formula & case & theory & remark & standard deviation over sites beside voids of the formation energy (charge 0, as two hydroxyls) [eV] & standard deviation over sites beside voids of the formation energy (charge 0, as a whole molecule) [eV] \\
\hline
one added water molecule (whole or as two hydroxyls) in amorphous InGaZnO4 of low density (5.53 g/cm³) & Fermi level at the conduction band minimum, against water vapour & HSE06 (relaxed in HSE06) & a learned potential made the glass; not checked against measurements, and a related check on crystals missed; without dispersion & 0.28 & 0.19 \\